DFT results

GaAlNAs [Pmm2], carbon-for-nitrogen substitution (C_N), 25% C | PBE+D3(BJ) | near-Fermi-level density of states (DOS, window half-width ≈ 0.4 eV): 0.177 states/eV per atom
Ag3Zn3Ge2 [Pmm2], neutral zinc vacancy (V_Zn) (site 2 of 2), 32-atom cell, from the pure elements | PBE | energy of formation: 0.07 eV
HgZn4Se4Te [Imm2] | PBE | conduction-band effective mass: 0.05 m_0
Hf2PdAl3 [R-3m] | LAK | near-Fermi-level density of states (DOS, window half-width ≈ 0.4 eV): 0.681 states/eV per atom